DFT results

## monoclinic Au$_{4}$Ag$_{3}$Sn$_{2}$ (100) in #12, 4.4 Å slab
r²SCAN results
surface energy σ: 0.76 J m⁻²

## tetragonal Ca$_{2}$MgPt$_{4}$Al$_{3}$ in #115
LDA results
mean density of states in a window of roughly ±0.4 eV centred on E$_{F}$: 0.435 states/eV per atom

## MgAg2SiS4 in I-42m
MS0 results
electron effective mass m*: 0.26 mₑ

## tetragonal HfRhPtIn (100) in #119, 6.3 Å slab
v2-sregTM results
mean density of states in a window of roughly ±0.2 eV centred on E$_{F}$: 0.796 states/eV per atom

## trigonal In$_{3}$Ga$_{5}$Se$_{6}$S$_{2}$ in #156, neutral S on the In site (site 1 of 3), 48-atom supercell, referenced to the pure elements
r2SCAN+rVV10 results
remark: doubtful: it includes the strain energy of another functional's geometry
defect formation energy: 2.52 eV

## cubic ScCoCuSn in #216, Au-on-Cu substitution, 1-in-8 replacement
r²SCAN results
mean density of states in a window of roughly ±0.4 eV centred on E$_{F}$: 0.688 states/eV per atom

## CsCl-type iron monosilicide (110), 17.4 Å slab
HISS results
remark: doubtful: it includes the strain energy of another functional's geometry
surface energy σ: 2.33 J m⁻²

## cubic Co$_{8}$Fe$_{4}$SiGe$_{3}$ in #221
PET-OMat-S (machine-learned potential) results
G$_{VRH}$: 66.06 GPa
E$_{Hill}$: 174.9 GPa
elastic modulus C$_{11}$: 210.2 GPa
elastic modulus C$_{12}$: 142.7 GPa
elastic modulus C$_{44}$: 103.3 GPa
highest phonon frequency at q = 0 for the cell used in the calculation: 299.0 cm⁻¹

## orthorhombic Ti$_{2}$MoC$_{3}$ in #62, Ta-on-Ti substitution (site 1 of 2), 1-in-16 replacement
vdW-DF3-opt2 results
remark: doubtful: it includes the strain energy of another functional's geometry
substitutional energy: 0.65 eV

## orthorhombic ZrNb$_{2}$C$_{3}$ in #71
HSE12s+SOC results
computed band gap: 0.00 eV

## Y2MnNi4P3 in P-4m2
HSE03 results
maximum site-projected spin moment: 3.971 μB

## ScHfZr6 in Amm2, Ti substituting for Hf, 1 in 4
r2SCAN+D3(BJ)-ATM results
mean density of states in a window of roughly ±0.4 eV centred on E$_{F}$: 0.879 states/eV per atom

## CaLi4As2 in C2/m
LDA results
computed band gap: 0.89 eV

## Cd3Hg2Se5 in Cm, neutral Se interstitial, 30-atom cell, from the pure elements
r²SCAN results
defect formation energy: 1.43 eV

## trigonal LiLuTe$_{2}$ (11$\bar{2}$0) in #164, 6.3 Å slab
r²SCAN results
surface energy σ: 0.71 J m⁻²

## Mg15Y in P-6m2, Pb substituting for Mg (site 1 of 5), 1 in 45
r2SCAN+SOC results
mean density of states in a window of roughly ±0.4 eV centred on E$_{F}$: 0.460 states/eV per atom

## cubic Ti$_{3}$Cu in #223
r²SCAN results
a: 4.971 Å

## orthorhombic InMnF$_{3}$ (100) in #40, 8.1 Å slab
optB88-vdW results
remark: not the ground state
electron affinity χ: 3.07 eV

## Nb2GaC MAX phase in P63/mmc, Li substituting for Ga, 1 in 8
r²SCAN results
a: 3.137 Å
lattice parameter c: 13.63 Å
average bond length at the dopant site (12 nearest neighbors): 3.002 Å
ΔV$_{atom}$/V$_{atom}$: 0.435 %

## rhombohedral Re$_{3}$SnS$_{4}$Te$_{4}$ in #160
HISS results
mean density of states in a window of roughly ±0.4 eV centred on E$_{F}$: 0.317 states/eV per atom

## cubic TiV$_{2}$Ru (110) in #216, 6.4 Å slab
LDA results
work function Φ: 4.36 eV

## tetragonal ScZr$_{5}$Ru$_{4}$ in #123, Na-on-Zr substitution (site 3 of 3), 1-in-20 replacement
PBEsol results
substitutional energy: 2.85 eV

## tetragonal Sc$_{2}$ZrCo$_{3}$ in #123, Ta-on-Sc substitution, 1-in-8 replacement
r2SCAN-L results
remark: doubtful
total spin moment per cell: 7.157 μB

## triclinic La$_{3}$SbO$_{3}$ in #2, Ge-on-Sb substitution, 1-in-4 replacement
LDA results
remark: doubtful: it includes the strain energy of another functional's geometry
substitutional energy: 1.33 eV

## orthorhombic LaIrAl (010) in #62, 6.4 Å slab
r²SCAN results
work function Φ: 3.17 eV

## AlSCl, two-dimensional crystal
r²SCAN results
computed largest gap near E$_{F}$: 4.058 eV
computed gap between the highest occupied and lowest unoccupied levels: 4.058 eV

## orthorhombic CaIn$_{2}$SnBi$_{2}$ (110) in #26, 12.7 Å slab
PBEsol results
mean density of states in a window of roughly ±0.2 eV centred on E$_{F}$: 0.354 states/eV per atom

## tetragonal BaPdTe (110) in #109, 11.4 Å slab
r2SCAN+SOC results
remark: doubtful: it includes the strain energy of another functional's geometry
surface energy σ: 0.54 J m⁻²

## rhombohedral Mo$_{6}$Ni$_{7}$ (10$\bar{1}$1) in #166, 4.0 Å slab
PET-OMat-S (machine-learned potential) results
surface energy σ: 2.55 J m⁻²

## Hf3TiS4Se4 in Cm
r2SCAN+D3(BJ) results
heat of formation: -1.64 eV/atom

## monoclinic Al$_{5}$As$_{4}$Sb in #8, Si-on-As substitution (site 2 of 2), 1-in-12 replacement
r²SCAN results
remark: doubtful
substitutional energy: 2.30 eV

## hexagonal tantalum diselenide in #187, two-dimensional crystal, thickness of 2 layers
rVV10 results
cleavage energy: 0.48 J m⁻²